Formula, Space group, Case, Method, Result
CuScAsCl, R3m, on the lattice of CuAlAsCl, r2SCAN+rVV10, DOS near E_F (about ±0.2 eV) 0.538 states/eV per atom
CdHgSSe, #156, biaxially strained by -3% in the (0001) plane, optB88-vdW, minimum optical phonon frequency ω_min at the Γ point (imaginary modes negative) 22.43 cm-1